CH₂C(CH₂)NH/HfN(100) with mixed Hf/N termination; rev-vdW-DF2; net Bader charge on the adsorbate -1.24 e; work function change on adsorption (one adsorbate per 1.03 nm²) 0.47 eV; highest harmonic wavenumber of the adsorbate 3314 cm-1